## TiIn (P4/mmm)
GGA-PBE results
calculated energy gap: 0.0 eV

## α-TiNBr (Pmmn)
HSE06 hybrid DFT results
calculated energy gap: 1.6 eV

## half-Heusler ThRhSb
HSE06+D3 results
calculated energy gap: 1.2 eV